formula	symmetry	case	theory	remark	result
YbPd4Pt	Cmmm	-	r²SCAN	-	mean Pd–neighbor distance (6 nearest neighbors) 2.666 angstrom
In4BiSb3S8	R-3m	-	GGA-PBEsol	-	volume per atom 24.5 A^3/atom
SrCuGaN (100)	P4/nmm	3.7 Å slab	r²SCAN	doubtful	WF 2.35 eV
MgZn3SSe3 (11-20)	P3m1	9.9 Å slab	r2SCAN+SOC	doubtful: it includes the strain energy of another functional's geometry	surface energy per unit area 0.39 J/m²
Hf2CSb	R-3m	N-for-C substitution, 1 out of 7	r²SCAN	-	substitution energy E_sub -1.00 eV
ScPd6Sb	P4/mmm	neutral interstitial O, calculated in a cell of 32 atoms	GGA-PBEsol	-	N(E) within ~0.4 eV of EF 0.436 states/eV per atom
La2TiRh4Si3	C222	Ge-for-Si substitution (5-fold site), 1 out of 9	r²SCAN	-	N(E) within ~0.4 eV of EF 0.653 states/eV per atom
La4Zn3Si5	P-6m2	Hg-for-Zn substitution (site 2 of 2), 1 out of 9	r2SCAN+SOC	doubtful: it includes the strain energy of another functional's geometry	substitution energy E_sub 0.16 eV
Ti4Mo3	-	(10-11) film, about 11 Å thick ({433} on the underlying cubic axes), with Nb for the outermost Ti	r²SCAN	-	N(E) within ~0.2 eV of EF 1.405 states/eV per atom
MnCoO4	C2/m	two-dimensional (2D) nanosheet, layer count 3	MGGAC	-	largest on-site spin moment 2.901 Bohr magnetons
Co3Cu	P-6m2	Pd-for-Cu substitution, 25% Pd-doped	HSE06	doubtful: the cell isn't fully relaxed	N(E) within ~0.4 eV of EF 0.352 states/eV per atom; spin polarization around the Fermi energy -34.73 %; total magnetic moment per cell 23.6 Bohr magnetons; largest on-site spin moment 2.207 Bohr magnetons
HfTiSi	Pnma	neutral Si vacancy, calculated in a cell of 24 atoms	r²SCAN	-	average outward displacement of the defect's nearest neighbors -0.015 angstrom; maximum displacement of a host atom from its unrelaxed position 0.278 angstrom